Si–N bond cleavage in SiF3-NHSiH3 (silicon nitride cluster model) via acid hydrolysis with aqueous H3O⁺, 4 further explicit waters, etchant at 1 mol/L, associative path by PBE0-D3(BJ)/SMD//B3LYP-D4 (remark: this method missed its lab check; no saddle was found, so a constrained structure stands in for it; probably too high, as the hydronium must stay beside the bond) → Gibbs energy of the third transition state relative to the separated reactants (Si-N breaks, 25 °C) 8.9 kJ/mol
β-Ga2O3 (#12), Ca-for-Ga substitution next to a Zn-for-Ga substitution, charge -1, spin 1/2, on the Ga site with 4 O at a mean 1.84 Å and the Ga site with 6 O at a mean 2.00 Å, about C1 symmetry, nucleus: O with 3 Ga at 1.87 to 2.00 Å, 2.5 Å from the atom with the most spin by hybrid DFT (HSE06) → principal ¹⁷O hyperfine value (smallest in size) -11.9 MHz, principal ¹⁷O hyperfine value (middle in size) -12.0 MHz, principal ¹⁷O hyperfine value (largest in size) -78.2 MHz, core-polarization part of the isotropic ¹⁷O hyperfine coupling 18.7 MHz
amorphous GeS2, one Xe atom, at one cell's bottleneck, in a ring of 12 Ge and 12 S atoms, centred 2.73 Å from the nearest atom of the undisturbed glass, closest contact Xe to S 3.35 Å by rev-vdW-DF2 on r2SCAN+rVV10 geometries (remark: not checked against measurements; a learned potential made the glass; the top is approximate, as no saddle converged) → barrier to permeation (highest point of the easiest path through the glass, relative to the free gas) 0.46 eV, barrier to diffusion (highest point of the easiest path through the glass, relative to the lowest site) 0.84 eV
CH3 adsorbed on Rh(111) precovered with 2.5 Me-amd per nm², 1.57 nm² cell, Me-amd: N,N'-dimethylacetamidinate by rev-vdW-DF2 (remark: this method missed its lab check on clean surfaces; the clean surface's cell may differ in width) → change in adsorption energy from the clean surface (positive if weaker) 0.07 eV
additional O atom in a-Ti42C17N41, in one cell, at the highest saddle of the easiest endless path, with nearby atoms Ti 1.80, N 2.20, Ti 2.22 Å away by DFT (r2SCAN) (remark: a learned potential made the glass) → Bader charge of O -1.12 e, rough partial volume of O 11.0 Å³, largest displacement of a host atom (one of N) 0.80 Å
BP on MoSSe (Se-Mo-S from the bottom) in AbA Ca stacking, sites lettered from the bottom, anions in capitals, strained to a common lattice by HSE06-D3(BJ) on r2SCAN+rVV10 geometries (remark: not checked against measurements) → electrostatic potential step (vacuum above minus below) -633.7 mV
reactant complex of the gas-phase ligand exchange Rh(MeCp)(chd) + Al(CH3)3 → Rh(CH3)(chd) + Al(MeCp)(CH3)2, singlet; chd: 1,3-cyclohexadiene by ωB97X-D3(BJ) → Al-C distance (bond that the reaction forms) 2.96 Å, Al-C Mayer bond order (bond that the reaction forms) 0.12
gaseous GeEt, name: ethylgermanium by G0W0@ωB97X-D3(BJ)//ωB97X-D3(BJ) (remark: not checked against measurements) → binding energy of occupied level 1 (counted from the highest, with levels of like energy grouped) 7.0 eV, binding energy of occupied level 2 (counted from the highest, with levels of like energy grouped) 9.0 eV, binding energy of occupied level 3 (counted from the highest, with levels of like energy grouped) 9.3 eV, binding energy of occupied level 4 (counted from the highest, with levels of like energy grouped) 12.7 eV, binding energy of occupied level 5 (counted from the highest, with levels of like energy grouped) 13.1 eV, binding energy of occupied level 6 (counted from the highest, with levels of like energy grouped) 13.8 eV
(2×1)-reconstructed Si(100) surface with each dimer atom capped by a single H, etch step (*Si)2(*SiH)SiH + F2(g) → (*Si)2SiHF + *SiHF (F2 breaking the Si-Si dimer bond; biaxially strained by -2%), 1.14 nm² cell by r2SCAN+rVV10 (remark: this method missed its lab check on barriers; a lower path may exist; for an etchant aimed at that atom, though a free one may go elsewhere; no saddle was found) → activation barrier (from the start of the path) 0.00 eV
HF-mediated Ti–O bond scission in the TiO2 model cluster TiF3-OTi(OH)3 in water, 3 further explicit waters, etchant at 1 mol/L, a path on which the metal first binds the new group by ωB97M-V/C-PCM//B3LYP-D4 (remark: this method missed its lab check; the change with temperature is unreliable; the metal has fewer neighbors than in many solids, so may react far more easily than its film; the metal may hold too few waters; ωB97M-V's barriers on metals are below measured ones; forms with a further bridge, which can be much lower, were left out) → log10 of the Eyring rate per bond in s⁻¹ (80 °C, 1 mol/L of etchant) 5.2
gas-phase dissociation AsMe2(OiPr)⁻ → AsMe2⁻ + OiPr by ωB97M-V//ωB97X-D3(BJ) (remark: not checked against measurements; the ion is at best metastable) → dissociation energy at 0 K 1.82 eV
C54-TiSi2(111) surface step Si2Cl6(a) → SiCl2SiCl3(a) + Cl(a) (Si-terminated, 8.8 CH3/nm² preadsorbed), 1.36 nm² cell by harmonic transition-state theory on RPBE//rev-vdW-DF2 (remark: the surface itself rearranges; may include a further rebuilding of the surface; the barrier may be too low, as DFT didn't follow the whole path; may be too fast, as any rise to the separated fragments isn't counted) → log10 of the reaction probability per collision from the gas (300 °C, if the layer doesn't block it) -28.9